DFT results

With WC, we obtain for Au on the Ag site in TaAgCl6 [R-3] (1 in 4) (remark: doubtful: it includes the strain energy of another functional's geometry) a substitution energy E_sub of 1.32 eV.
Calculations on Y on the Ba site (site 1 of 2) in Ir2ScBa3O9 [P-3m1] (1 in 6) with r2SCAN meta-GGA yield a substitution energy E_sub of -1.37 eV.